Simulation summary

Task: estimate the r²SCAN result for ilmenite CdTiO3 (R-3).
Answer: mass density 5.86 g/cc, formation energy ΔE_cp relative to the most competing phases -27 meV atom⁻¹ and cohesive energy (E_coh) 5.39 eV atom⁻¹
In the lab, CdTiO3 (R-3) shows a density of 5.8 g/cm³ (ilmenite).

Task: estimate the r²SCAN result for Hf4Ti2SbAs2 (I-4m2).
Answer: mass density 10.62 g/cc, formation energy ΔE_cp relative to the most competing phases 53 meV atom⁻¹, cohesive energy (E_coh) 5.57 eV atom⁻¹ and electronic DOS g(E_F) 0.45 per eV per atom

Q: What does r²SCAN+rVV10 give for trigonal Ba₂Ni₃C₆ (P3̄m1, no. 164)?
A: The mass density is 5.30 g/cc, the cohesive energy (E_coh) is 6.03 eV atom⁻¹ and the electronic DOS g(E_F) is 0.35 per eV per atom.

Q: What does r²SCAN+U give for monoclinic CeCrOsO₆ (P2₁/c, no. 14)?
A: The mass density is 7.58 g/cc.

Task: estimate the r²SCAN result for RhVO4 (P2/c).
Answer: mass density 6.11 g/cc, cohesive energy (E_coh) 5.40 eV atom⁻¹ and electronic DOS g(E_F) 0.073 per eV per atom

Q: What does r²SCAN give for monoclinic ZnSO₄·H₂O (C2/c, no. 15)?
A: The mass density is 3.36 g/cc, the formation energy ΔE_cp relative to the most competing phases is -27 meV atom⁻¹ and the cohesive energy (E_coh) is 4.02 eV atom⁻¹.
Experiment gives it a density of 3.195 g/cm³ (gunningite, synthetic).

Task: estimate the r²SCAN result for Mg2Ti2NbN5 (I41/a) (no spin).
Answer: mass density 5.15 g/cc and electronic DOS g(E_F) 0.275 per eV per atom

Task: estimate the r²SCAN result for cubic TiTa₃C₄ (Pm3̄m, no. 221).
Answer: mass density 12.17 g/cc, cohesive energy (E_coh) 8.19 eV atom⁻¹ and electronic DOS g(E_F) 0.29 per eV per atom

Task: estimate the r²SCAN result for orthorhombic InAcO₃ (Pnma, no. 62).
Answer: mass density 8.79 g/cc, formation energy ΔE_cp relative to the most competing phases -63 meV atom⁻¹ and cohesive energy (E_coh) 5.68 eV atom⁻¹

Task: estimate the PBE result for triclinic Cs₅GdO₃S (P1, no. 1).
Answer: mass density 4.28 g/cc, formation energy ΔE_cp relative to the most competing phases 56 meV atom⁻¹ and cohesive energy (E_coh) 3.54 eV atom⁻¹

Task: estimate the r²SCAN+rVV10 result for kosmochlor (NaCrSi₂O₆).
Answer: mass density 3.63 g/cc, formation energy ΔE_cp relative to the most competing phases -42 meV atom⁻¹ and cohesive energy (E_coh) 5.98 eV atom⁻¹
When it is measured, the density is 3.6 g/cm³ (kosmochlor, calculated from X-ray cell).

Task: estimate the PBE result for cubic Sr₄Bi₃ (I4̄3d, no. 220).
Answer: mass density 6.09 g/cc, formation energy ΔE_cp relative to the most competing phases -7 meV atom⁻¹, cohesive energy (E_coh) 2.90 eV atom⁻¹ and electronic DOS g(E_F) 0.85 per eV per atom